rhombohedral MoB$_{2}$, Zr$_{Mo}$, 1/8 substitution by PET-OMat-S (machine-learned potential) => substitution energy E$_{sub}$ -0.37 eV
tetragonal CaZrV$_{2}$O$_{8}$ (I$\bar{4}$m2, #119), W$_{V}$ (site 1 of 2), 1/6 substitution by hybrid DFT (HSE06) (remark: doubtful: it includes the strain energy of another functional's geometry) => substitution energy E$_{sub}$ 3.10 eV
cubic W$_{3}$Mo$_{5}$ (Im$\bar{3}$m, #229), Pb$_{Mo}$ (next to 8 Mo), 1/20 substitution by DFT (r2SCAN) => substitution energy E$_{sub}$ 2.25 eV
tetragonal Ni$_{2}$AuIn (P4/mmm, #123), Cu$_{Au}$, 1/8 substitution by DFT-PBEsol => substitution energy E$_{sub}$ 0.29 eV
rhombohedral LaYSbTe (R3m, #160), Bi$_{Sb}$, 1/7 substitution by DFT (r2SCAN) => substitution energy E$_{sub}$ 0.60 eV
tetragonal V$_{2}$Pd$_{3}$ (I4/mmm, #139), Ni$_{Pd}$ (next to 4 Pd and 8 V), 1/15 substitution by DFT-PBEsol => substitution energy E$_{sub}$ 0.24 eV
pilsenite (Bi$_{4}$Te$_{3}$), Lu$_{Bi}$ (3-fold site), 1/16 substitution by r2SCAN+SOC (remark: doubtful: it includes the strain energy of another functional's geometry) => substitution energy E$_{sub}$ -1.08 eV
hexagonal Ta$_{2}$NbVN$_{4}$ (P$\bar{6}$m2, #187), B$_{N}$ (next to 3 Ta and 3 V), 1/16 substitution by r2SCAN+rVV10 => substitution energy E$_{sub}$ 3.24 eV
trigonal Hg$_{5}$ZnS$_{3}$Se$_{3}$ (P3m1, #156), P$_{Se}$ (site 1 of 3), 1/9 substitution by MACE-MPA-0+D3(BJ) (machine-learned potential) => substitution energy E$_{sub}$ 0.94 eV
In2Se (P63/mmc), Pb substituting for In, 1 in 16 by DFT-PBEsol => substitution energy E$_{sub}$ 0.25 eV
monoclinic Cu$_{4}$Zn$_{8}$Sn (C2/m, #12), Hg$_{Zn}$ (14-fold site), 1/16 substitution by DFT-PBEsol => substitution energy E$_{sub}$ 0.28 eV
A15 Ta3Au (Pm-3n), Zr substituting for Ta, 1 in 24 by DFT-PBEsol => substitution energy E$_{sub}$ -0.36 eV
rhombohedral PtTe (R$\bar{3}$m, #166), Mo$_{Pt}$, 1/14 substitution by MACE-MPA-0 (machine-learned potential) (remark: doubtful: it includes the strain energy of another functional's geometry) => substitution energy E$_{sub}$ 1.22 eV
γ-Nb$_{4}$N$_{3}$, Li$_{Nb}$ (5-fold site), 1/20 substitution by hybrid DFT (HSE06) (remark: doubtful: it includes the strain energy of another functional's geometry) => substitution energy E$_{sub}$ 0.30 eV
Co3Pt2Pd2Ni (P-4m2), Cu substituting for Co (site 3 of 3), 1 in 12 by MACE-MPA-0 (machine-learned potential) => substitution energy E$_{sub}$ -0.25 eV
Ruddlesden-Popper Ba$_{2}$ZrO$_{4}$, Pb$_{Zr}$, 1/5 substitution by hybrid DFT (HSE06) (remark: doubtful: it includes the strain energy of another functional's geometry) => substitution energy E$_{sub}$ 8.39 eV
tetragonal PbTiO3 (P4mm), P substituting for Pb, 1 in 8 by hybrid DFT (HSE06) (remark: doubtful: it includes the strain energy of another functional's geometry) => substitution energy E$_{sub}$ 1.59 eV
PtRh2S4 (I41/amd), Bi substituting for S, 1 in 16 by hybrid DFT (HSE06) => substitution energy E$_{sub}$ 1.82 eV
cubic MoCr$_{4}$Pt (F$\bar{4}$3m, #216), W$_{Cr}$, 1/16 substitution by DFT-PBEsol => substitution energy E$_{sub}$ 0.67 eV
trigonal TaPt$_{3}$Se$_{8}$ (P$\bar{3}$m1, #164), P$_{Se}$ (site 2 of 4), 1/24 substitution by PET-OMat-S (machine-learned potential) (remark: doubtful: it includes the strain energy of another functional's geometry) => substitution energy E$_{sub}$ 0.62 eV
tetragonal MgZrGa$_{2}$ (P4/mmm, #123), Zn$_{Ga}$, 1/16 substitution by SOGGA (remark: doubtful: it includes the strain energy of another functional's geometry) => substitution energy E$_{sub}$ 0.26 eV
stannite-type Cu$_{2}$CdSnSe$_{4}$, Ru$_{Cu}$, 1/8 substitution by GAM (remark: doubtful: it includes the strain energy of another functional's geometry) => substitution energy E$_{sub}$ 2.22 eV
trigonal BaYP$_{2}$O$_{8}$ (P$\bar{3}$m1, #164), N$_{O}$ (1-fold site), 1/24 substitution by DFT (r2SCAN) => substitution energy E$_{sub}$ 4.83 eV
A15 Mo3Al (Pm-3n), Ag substituting for Mo, 1 in 24 by hybrid DFT (HSE06) => substitution energy E$_{sub}$ 2.96 eV
triclinic Sn$_{4}$Si$_{4}$C$_{5}$Ge$_{3}$ (P1, #1), Al$_{Si}$ (site 2 of 4), 1/8 substitution by DFT (LDA) (remark: doubtful: it includes the strain energy of another functional's geometry) => substitution energy E$_{sub}$ -0.15 eV
Cd3Zn5Te8 (P1), As substituting for Te (site 7 of 8), 1 in 16 by SevenNet-0+D3(BJ) (machine-learned potential) => substitution energy E$_{sub}$ 0.91 eV
tetragonal Zr$_{2}$NiCu$_{3}$Si$_{4}$ (P$\bar{4}$m2, #115), Ag$_{Cu}$ (site 1 of 3), 1/12 substitution by MACE-MPA-0 (machine-learned potential) => substitution energy E$_{sub}$ 1.10 eV
monoclinic MgCu$_{2}$SiSTe$_{3}$ (Cm, #8), Bi$_{Te}$ (site 1 of 2), 1/12 substitution by PET-OMat-S (machine-learned potential) => substitution energy E$_{sub}$ 1.41 eV
cubic Ca$_{6}$Mg$_{2}$O (Fm$\bar{3}$m, #225), N$_{O}$, 1/4 substitution by r2SCAN+rVV10 => substitution energy E$_{sub}$ 3.04 eV
orthorhombic CaPd$_{3}$Si$_{2}$ (Imm2, #44), Ta$_{Ca}$ (site 2 of 2), 1/6 substitution by optB88-vdW (remark: doubtful: it includes the strain energy of another functional's geometry) => substitution energy E$_{sub}$ 3.74 eV
4H-SiC (P63mc), As substituting for C (site 2 of 2), 1 in 36 by DFT-PBEsol => substitution energy E$_{sub}$ 3.93 eV
EuLaI4 (C2/c), Hf substituting for Eu, 1 in 4 by DFT-PBEsol => substitution energy E$_{sub}$ 4.57 eV